First-principles data

At the r2SCAN+rVV10 level, the (100) surface plane of CsPb2F5 (I4/mmm, tetragonal) (11.8 Å thick layer) (remark: doubtful: the cell's symmetry or starting geometry may have kept it from a lower structure) shows an ionization energy of 5.20 eV.
At the HISS level, a neutral Br vacancy (VBr) in a sheet of YHBrI (36-site supercell) (remark: doubtful) shows an ionization energy of 4.55 eV.